First-principles data

| formula | space group | functional | remark | result |
|---|---|---|---|---|
| SrRb2S4 | I-42d | DD-r²SCANH with spin-orbit coupling | - | computed energy gap 3.65 eV |
| Mg2Al4Te3S5 | P1 | r2SCAN | - | total magnetic moment per atom 0.00 μ_B/atom |
| CuPb5F12 | Cmm2 | r2SCAN | - | ΔEf -2.40 eV per atom |
| MnCuBi2O6 | P1 | r2SCAN | - | total magnetic moment per atom 0.20 μ_B/atom |
| Fe2Mn2Sr2Ba2O9 | P4/mmm | r2SCAN | - | largest site-resolved magnetic moment 3.61 μ_B; spontaneous magnetization 0.00 T; E(lowest non-FM order) − E(FM) -13 meV per magnetic atom |
| SrGe2 | P-3m1 | PBE | - | total magnetic moment per atom 0.00 μ_B/atom |
| V4CaO9 | P4/n | r²SCAN+U | the magnetic order is undecided | total magnetic moment per atom 0.00 μ_B/atom |
| WCuKS4 | I-4 | HSE06 | - | computed energy gap 2.28 eV |